Calculated properties

When a Zn atom (bonded to 4 O; 3.90 Å from the defect) at interstitial H (charge +1; as a hydroxyl; nearest metals In at 2.6 Å, In at 2.7 Å, Zn at 3.0 Å, Zn at 3.6 Å and Zn at 3.8 Å) in low-density amorphous InGaZnO₄ (4.75 g/cm³) is calculated with DFT (r2SCAN) (remark: not checked against measurements; a learned potential made the glass; without the cell's charged background, about 0.2 eV higher per unit of positive charge; with the core hole its sign may differ), the initial-state Zn 1s core-level binding energy shift relative to the Zn average in the defect-free film is -0.90 eV and the initial-state zinc 1s core-electron binding energy minus that of the same atom without the defect is -0.06 eV.